compound & symmetry & method & compression modulus [GPa] \\
\hline
Ca$_2$In$_2$I$_3$Cl$_3$ & Cm & SevenNet-l3i5 (machine-learned potential) & 11 \\
Zn4STe3 & I-42m & Stillinger-Weber (force field) & 77 \\
Ti$_2$TaB$_6$ & P6/mmm & MACE-MPA-0 (machine-learned potential) & 276 \\
Mg2Zn3S4Se & Imm2 & PET-OMat-S (machine-learned potential) & 60 \\
Sr$_2$AuP & Fm$\bar{3}$m & PET-OMAD-S (machine-learned potential) & 49 \\
LaCuAs & P6$_3$/mmc & HSE06 & 89 \\
TaPt$_6$Al & P4/mmm & PBEsol & 268 \\
Hf4ZnGaC2 & P-6m2 & SevenNet-0 (machine-learned potential) & 119 \\